Simulation summary

formula	system	method	remark	result
aqueous oxidation of the Si-Si bond of SiH3-SiH3 (a cluster model of silicon) by H2O2 with NH3	stepwise oxidation mechanism, with 3 additional explicit waters, etchant as a preformed complex at 1 M	B3LYP-D4/C-PCM	this method missed its lab check	Gibbs energy rise at 25 °C (between the two points that set ωB97M-V's barrier) 83.3 kJ/mol
a-Si3N4 with 4.3 NH2/nm² and 4.3 NH/nm²	reaction N-H* + HfCl4 → N-HfCl3* + HCl at a full inhibitor layer of dichlorodimethylsilane (bound by SiMe2Cl2 + H* → SiC2H6Cl* + HCl; 2.6 per nm²), 1.16 nm² supercell, gas pressure 10 Pa	transition-state theory on rev-vdW-DF2//r2SCAN+rVV10	not checked against measurements; its edge-sharing tetrahedra may be unusually reactive; one patch of a glass that a learned potential made; the slab has a lower form; with estimated vibrations	Arrhenius activation energy of the reaction from the adsorbed state (250 °C) 1.45 eV; log10 of the rate constant of the reaction from the adsorbed state in s⁻¹ (250 °C) -0.9; log10 of the reverse rate constant in s⁻¹ (250 °C) 3.9; log10 of the reaction probability per collision (250 °C) -15.2